Simulation summary

[r2SCAN with HSE06 band edges] V₃Ir/Ga₂AsP (110) stack (remark: this method failed its lab check): electron barrier = 0.96 eV, hole barrier = 0.85 eV